* the aqueous conversion of [TiCl5(H2O)]⁻ (octahedral, singlet) to [TiCl5]⁻ (trigonal bipyramidal, singlet), balanced by liquid water: PBE0-D3(BJ)/SMD//B3LYP-D4 with no outer waters (remark: not checked against measurements) ΔG° at 25 °C 12.2 kJ mol⁻¹
* Mg and V co-doped wurtzite AlN (16.7% and 8.33% of cation sites, respectively), stress-free, one quasi-random Al36Mg8V4N48 cell: HSE (remark: not checked against measurements) a-axis length 3.154 angstrom, lattice parameter c 5.003 angstrom
* α-cristobalite SiO₂(101) surface with 4.9 single silanol groups per nm², P atom (in F4P; bonded to 4 F, and to O of the surface) of reacted PF5 (split into F4HOP (with OH from the slab, with no bond to the surface) and F (on Si)), coverage 0.61 per nm²: HSE06 ΔSCF on r²SCAN+rVV10 geometries (remark: its lab check passed, but had no case like this; other products may be lower) P 2p3/2 binding energy (referenced to the vacuum level of the adsorbate-free surface, calibrated to one measured line) 142.68 eV
* substitutional In on the N site (In_N) in freestanding monolayer h-BN: HSE (remark: the conduction band edge is a weakly bound state; such values missed their lab check) donor ionization energy (+/0) 3.96 eV, charge-state transition level (0/−) under the CBM 0.82 eV